Calculated properties

At the PET-OMat-S (machine-learned potential) level, In<sub>4</sub>Sn intermetallic [C2/m] shows a V/N of 27.7 Å3/atom.
At the HSE12s level, ordered InP<sub>0.75</sub>Sb<sub>0.25</sub> [Pmm2] shows a computed band gap of 0.59 eV.
At the HSE06 level, HfV<sub>3</sub>O<sub>8</sub> (hafnium vanadium oxide) [Immm] shows a total magnetic moment per atom of 0.25 μB per atom.
At the PBEsol level, zincblende magnesium telluride shows a direction-averaged optical dielectric constant of 5.583, an isotropic average of the lattice thermal conductivity tensor at 300 K of 10.85 W/m-K, a κ<sub>l</sub>,avg (300 K, no isotope scattering) of 11.19 W/m-K, a directionally averaged long-wavelength refractive index of 2.363 and a Δn (n<sub>e</sub> − n<sub>o</sub>) of 0.000.